First-principles data

Q: What does r2SCAN+D3(BJ) give for Hg4TeSO8 (space group P2, monoclinic)?
A: The hole conductivity effective mass (directional harmonic mean) is 0.597 m_e and the mixing enthalpy with respect to P2/c Hg2SO4 and P2/c Hg2TeO4 is 6.461 meV atom⁻¹.

Task: estimate the PET-OMat-S (machine-learned potential) result for Ti3MoAlCo (space group Amm2).
Answer: Voigt–Reuss–Hill shear modulus 57.94 GPa, Hill-averaged Young's modulus 152.3 GPa, largest normal-mode wavenumber at the simulation cell's Brillouin-zone center 345.3 1/cm, mixing enthalpy with respect to Cmmm Ti3MoAl2 and Cmmm Ti3MoCo2 33.44 meV atom⁻¹, Poisson's ratio (Hill) 0.315 and speed of sound (longitudinal, polycrystalline) 5.996 km s⁻¹

Task: estimate the HSE06 result for BaZn2Al5 (100) (space group Immm, orthorhombic) (film thickness 4.2 Å).
Answer: workfunction 3.90 eV

Q: What does r²SCAN give for AgInTe2 (space group I-42d)?
A: The Voigt–Reuss–Hill shear modulus is 14.28 GPa, the Hill-averaged Young's modulus is 38.46 GPa, the elastic modulus C11 is 53.22 GPa, the elastic modulus C12 is 35.59 GPa, the elastic modulus C13 is 36.20 GPa and the elastic modulus C33 is 53.00 GPa.

Q: What does r²SCAN give for a neutral missing P atom (site 1 of 8) in ordered Ga0.875Al0.125P (space group R3m, rhombohedral) (48-atom supercell) (remark: doubtful)?
A: The calculated largest E_g near the Fermi energy is 0.612 eV.

Q: What does r²SCAN give for Cl substituting for S in a sheet of Ta2S (1 in 8)?
A: The calculated ε(lowest unoccupied) − ε(highest occupied) is 0.000 eV.

Task: estimate the MACE-MPA-0 (machine-learned potential) result for AuCu2Zn (space group I-4m2, tetragonal).
Answer: mean atomic volume 14.1 A^3/atom

Q: What does LDA give for Br on the S site in Ag2HgSiSSe3 (space group Cm, monoclinic) (substituted fraction x = 1/4)?
A: The energy of substitution is 0.43 eV.